DFT results

Compound & Symmetry & Functional & ΔH$_f$ [eV per atom] \\
\hline
NaGaI$_3$Br & P2$_1$/c, monoclinic & r2SCAN+rVV10 & -1.0 \\